Crystal & Symmetry & System & Theory & Remark & Result \\
\hline
AgZnCr4Se8 & F-43m & neutral missing Zn atom, Zn-rich & r2SCAN meta-GGA & - & E_form 2.5 eV \\
zinc-blende BN & - & Mo_i diffusion, q=+2 & HSE06 hybrid DFT & - & migration barrier in all three dimensions 1.79 eV \\
HfZrO4 & Pc & Sc on Hf's site next to Y on Zr's site, an ordered alloy & HSE06 hybrid DFT & the host may rearrange around Sc_Hf–Y_Zr(+2) & net magnetic moment of the defect with charge +2 2 Bohr magnetons \\
RuPSe & P21/c & missing Se atom & r2SCAN with HSE06 band edges & - & (+2/+1) CTL above the VBM 0.32 eV; (+2/+1) CTL below the CBM 0.50 eV; (+1/0) CTL above the VBM 0.47 eV; (+1/0) CTL below the CBM 0.35 eV \\
Pb2As3O6Br & P21/m & (102) surface, ending in Pb over O & r2SCAN meta-GGA & - & surface energy 0.3 J m-2 \\
Pd4S & P-421c & dilute solid solution of copper & r2SCAN meta-GGA & it replaces Pd & enthalpy of solution at saturation 0.34 eV; volume change ΔV -2.4 Å³ per solute atom \\
Be0.25Zn0.75SiN2 & Pna21 & random alloy & r2SCAN meta-GGA & - & energy of mixing 30.2 meV per atom; alloy interaction parameter 0.645 eV per shared site; calculated density 4.55 g/cc; deviation from Vegard's law, (V − V_Vegard)/V_Vegard 0.4 % \\
zinc-blende InP & F-43m & missing In atom paired with substitutional Cd on the In site & HSE06 hybrid DFT & Cd_In–v_In(0) can rearrange into a lower defect; the host may rearrange around Cd_In–v_In(0); Cd_In–v_In can rearrange into a lower defect & net magnetic moment of the defect with charge 0 0 Bohr magnetons \\
C2H2AgClN2S2(001) & P212121 & outermost layer S, subsurface Ag, from the bulk band edges & HSE06 hybrid DFT & - & EA 3.0 eV \\
fluorite-type CoF2(331) & - & outermost layer a half layer of F, subsurface a half layer of Co, a half layer of F and F, from the bulk band edges & HSE06 hybrid DFT & - & EA 2.1 eV \\
kesterite Cu2BeSnSe4 & - & - & r2SCAN with HSE06 band edges & - & p-type doping limit above the VBM 0.04 eV; n-type doping limit (E_CBM − EF) 0.39 eV \\
Ag2InGaTe4(001) & I-4 & outermost layer a half layer of AgGa, subsurface 2 Te, from the bulk band edges & r2SCAN+rVV10 & - & EA 3.9 eV \\